First-principles data

At the r²SCAN+D4 level, antimony(V) fluoride (space group C2/m) shows a volume of 14.0 Å³/atom.